Computed values

Calculations on the (0001) surface plane of Pd (R-3m, #166) (20.4 Å slab) with HSEsol yield a density of states within about 0.2 eV of the Fermi level of 1.558 states/eV per atom.